Simulation summary

## anatase-phase TiO2 with nitrogen substituting for 2 of the oxygen atoms and 1 oxygen vacancy in 16 formula units, lowest arrangement found, stress-free, space group Pm, the ideal anatase cell's axes a ≤ b
PBEsol on r²SCAN+rVV10 geometries results
remark: not checked against measurements
mean N Born charge Z* parallel to a: -0.90 e
avg. N Born effective charge (BEC, bb component): -5.27 e
mean Born effective charge Z*cc of N: -3.23 e